We ran PET-MAD-S 1.6 (machine-learned potential) on ordered Cd0.5Hg0.5Se0.75Te0.25 (P3m1, #156) (remark: without LO-TO splitting) and found that its highest zone-center phonon frequency is 186 cm⁻¹.
When CdZn5SiO8 (Immm, #71) is calculated with MACE-MPA-0 (machine-learned potential) (remark: without LO-TO splitting), the highest zone-center phonon frequency is 599 cm⁻¹.